{"compound": "Gd2AgZn", "space_group": "P4/mmm, tetragonal", "system": "ε_biax = +1% in the (001) plane", "method": "DFT-HSE06", "near-Fermi-level density of states (DOS, window half-width ≈ 0.2 eV) [states/eV per atom]": 0.565, "spin polarisation in the vicinity of the Fermi level [%]": 16.13, "largest on-site spin moment [Bohr magnetons]": 7.345, "E(ε) − E(0) [meV/atom]": 1.477, "mean in-plane stress (negative in compression) [GPa]": 0.887}
{"compound": "MnFePtNi5", "space_group": "Amm2, orthorhombic", "system": "uniaxial strain ∥ [100]: +1%", "method": "DFT-r2SCAN", "net magnetization [Bohr magnetons per atom]": 1.35}